Computed values

Task: estimate the r2SCAN+D3(BJ) result for Ni2CuTe4S2 (Cm, No. 8).
Answer: density of states N(E) averaged over approximately EF ± 0.4 eV 0.537 states/eV per atom

Task: estimate the MS1 result for NbWS2Se2 (P3m1, No. 156).
Answer: density of states N(E) averaged over approximately EF ± 0.4 eV 0.366 states/eV per atom

Task: estimate the MS-PBEl result for Y4AgIn (P4/mmm).
Answer: density of states N(E) averaged over approximately EF ± 0.4 eV 1.184 states/eV per atom

Q: What does r2SCAN give for Cu substituting for Pt (site 2 of 2) in D024 TiPt3 (P63/mmc) (1 in 24)?
A: The density of states N(E) averaged over approximately EF ± 0.4 eV is 0.513 states/eV per atom.

Task: estimate the TM result for silicon carbide (Cm, No. 8).
Answer: density of states N(E) averaged over approximately EF ± 0.4 eV 0.077 states/eV per atom

Q: What does HSE06 give for Co at the Ru position (Co_{Ru}) in ScHfRuNi (F-43m, No. 216) (1/8 substitution)?
A: The density of states N(E) averaged over approximately EF ± 0.4 eV is 0.516 states/eV per atom.

Task: estimate the HSE06 result for W6As11Br (Cm, No. 8).
Answer: density of states N(E) averaged over approximately EF ± 0.4 eV 0.359 states/eV per atom

Task: estimate the HSE06 result for ScTi3 (P6_3/mmc, No. 194).
Answer: density of states N(E) averaged over approximately EF ± 0.4 eV 0.703 states/eV per atom

Task: estimate the vdW-DF3-opt1 result for vanadium at the Mo position in MoPt2Si3 (Pmc2_1, No. 26) (1/4 substitution).
Answer: density of states N(E) averaged over approximately EF ± 0.4 eV 0.216 states/eV per atom

Task: estimate the r2SCAN result for Co11Cu3 (P-6m2, No. 187).
Answer: density of states N(E) averaged over approximately EF ± 0.4 eV 0.738 states/eV per atom, spin polarisation in the vicinity of the Fermi level -64.37 % and largest local spin magnetic moment μ_spin 1.815 μ_B

Q: What does PBEsol give for Sb at the Ge position (Sb_{Ge}) in Zr5SnGe2 (Fmmm, No. 69) (1/8 substitution)?
A: The density of states N(E) averaged over approximately EF ± 0.4 eV is 0.917 states/eV per atom.

Q: What does r2SCAN give for La6In2C (Fm-3m)?
A: The density of states N(E) averaged over approximately EF ± 0.4 eV is 0.920 states/eV per atom.

Q: What does HISS give for a neutral Sb monovacancy (V_{Sb}) in Zr6GeSb2 (P31m, No. 157) (supercell size: 27 atoms)?
A: The density of states N(E) averaged over approximately EF ± 0.4 eV is 0.434 states/eV per atom.

Task: estimate the r2SCAN+SOC result for a neutral Zn monovacancy (V_{Zn}) (site 4 of 7) in CaPdZn11 (P-1, No. 2) (supercell size: 26 atoms).
Answer: density of states N(E) averaged over approximately EF ± 0.4 eV 0.324 states/eV per atom

Task: estimate the HSE06 result for Ta at the Ca position (Ta_{Ca}) (next to 12 Al, 3 Ca and 1 La) in Ca3LaAl8 (R3m, No. 160) (with 16.7% tantalum).
Answer: density of states N(E) averaged over approximately EF ± 0.4 eV 0.405 states/eV per atom

Q: What does PBEsol give for Hf4Ti2Al3C3 (C2/c, No. 15)?
A: The density of states N(E) averaged over approximately EF ± 0.4 eV is 0.375 states/eV per atom.

Q: What does r2SCAN give for Ba2Au3Sn4Ge (P-4m2, No. 115)?
A: The density of states N(E) averaged over approximately EF ± 0.4 eV is 0.357 states/eV per atom.

Q: What does rVV10 give for NiV2Se6 (C2/m, No. 12)?
A: The density of states N(E) averaged over approximately EF ± 0.4 eV is 0.395 states/eV per atom.

Task: estimate the OFR2 result for a neutral Au monovacancy (V_{Au}) in Ba2Pd4AuSn3 (P-4m2, No. 115) (supercell size: 40 atoms).
Answer: density of states N(E) averaged over approximately EF ± 0.4 eV 0.550 states/eV per atom

Q: What does r2SCAN give for In at the Zn position (In_{Zn}) in CaCu8Zn4 (C2/m, No. 12) (1/8 substitution)?
A: The density of states N(E) averaged over approximately EF ± 0.4 eV is 0.338 states/eV per atom.

Q: What does HSE06 give for S substituting for P in Ag2PO4 (Fddd) (1 in 6)?
A: The density of states N(E) averaged over approximately EF ± 0.4 eV is 0.257 states/eV per atom.

Task: estimate the PBEsol result for a neutral Ni monovacancy (V_{Ni}) in Zr4NiSn (P4/mcc, No. 124) (supercell size: 24 atoms).
Answer: density of states N(E) averaged over approximately EF ± 0.4 eV 1.167 states/eV per atom

Q: What does HSE06 give for C at the N position (C_{N}) (next to 1 Ti and 5 Zr) in Zr3TiN4 (P-1, No. 2) (1/16 substitution)?
A: The density of states N(E) averaged over approximately EF ± 0.4 eV is 0.315 states/eV per atom.

Task: estimate the PBEsol result for a neutral Nb monovacancy (V_{Nb}) (site 1 of 2) in TaNb5Ir2 (P-4m2, No. 115) (supercell size: 32 atoms).
Answer: density of states N(E) averaged over approximately EF ± 0.4 eV 0.759 states/eV per atom